DFT results

formula & symmetry & case & functional & E$_{vac}$ − E$_{F}$ [eV] \\
\hline
La8AuZn2 & C2/m & (010) surface, 7.8 Å film & hybrid DFT (HSE06) & 3.04 \\
Ir$_{3}$Rh$_{3}$Pt (10-11) surface & R-3, rhombohedral & 11.2 Å thick layer & DFT (PBEsol) & 4.95 \\